Computed values

| formula | symmetry | functional | remark | energy of mixing ΔE_mix (reference states: Ba2MgH6 and Sr2MgH6, both in space group P-3m1) [meV per atom] |
|---|---|---|---|---|
| BaH6MgSr | P3m1 | WC | doubtful: it includes the strain energy of another functional's geometry | 9.142 |